DFT results

## CaZrO₃ (space group Cmcm, No. 63)
mBJ results
effective mass of electrons: 0.77 m₀

## MgSnP₂O₈ (space group C2/m, No. 12), +0.5% (010) biaxial strain
r2SCAN results
effective mass of electrons: 0.57 m₀

## Ga3Al2P4Sb (space group R3m)
TASK results
remark: doubtful
effective mass of electrons: 0.22 m₀

## PbH₃Br (space group Cmc2₁, No. 36), under an applied pressure of 5 GPa
rev-vdW-DF2 results
effective mass of electrons: 0.27 m₀

## CaPb₂S₃ (space group P-3m1, No. 164)
OFR2 results
effective mass of electrons: 0.25 m₀

## SrPb₂SnTe₄ (space group P4/mmm, No. 123)
r2SCAN results
effective mass of electrons: 0.15 m₀

## C4H4I2 (space group P-1)
HSE06+D3 results
effective mass of electrons: 1.64 m₀

## Al₃BN₄ (space group Imm2, No. 44)
r2SCAN results
effective mass of electrons: 0.44 m₀

## UCd2O5 (space group C2/c), +1% biaxial strain in the (001) plane
HISS+SOC results
remark: doubtful
effective mass of electrons: 7.61 m₀

## Bi2SSe2 (space group C2/m)
TASK results
remark: doubtful
effective mass of electrons: 0.19 m₀

## Ga₂CS (space group I-42d, No. 122), at the lattice parameters of Al₂CS
HSEsol results
effective mass of electrons: 0.33 m₀

## wurtzite ZnTe, uniaxial strain ∥ [11-20]: +2%
PBEsol results
effective mass of electrons: 0.09 m₀
measured: unstrained ZnTe (F-43m): electron mass 0.12 m_e (average weighted mass)

## Ge₂H₆O₂S (space group Cmcm, No. 63), uniaxial strain ∥ [010]: -2.25%
TPSS results
effective mass of electrons: 0.82 m₀

## As₂SSe₂ (space group R-3m, No. 166), under uniaxial strain of +2.4% in the [11-20] direction, other dimensions fixed
TM results
effective mass of electrons: 0.15 m₀

## AsOF (space group Cc, No. 9), under an applied pressure of 2 GPa
r²SCAN+D3(BJ) results
remark: doubtful
effective mass of electrons: 0.86 m₀

## BaSr₂MgTe₄ (space group P-1, No. 2)
r2SCAN results
effective mass of electrons: 0.26 m₀